Simulation summary

Mg₃Y₃PdCuGa (P6̄) by HSE => formation energy -0.5 eV/atom
ilmenite-type CoMnO₃ by r²SCAN (remark: doubtful) => calculated energy of the lowest unoccupied state relative to the highest occupied state 0.587 eV